First-principles data

When SiMe3Cl adsorbed on α-cristobalite SiO2(101) with 4.9 Si-CH3 per nm² (adsorbed without dissociation, 0.61/nm²) is calculated with r2SCAN+rVV10, the surface deformation energy is 0.01 eV, the adsorbate contribution to the deformation energy is 0.01 eV, the interaction energy of adsorbate and substrate frozen in their adsorbed geometries is -0.34 eV and the ΔEc,nl on adsorption (nonlocal dispersion term) is -0.24 eV.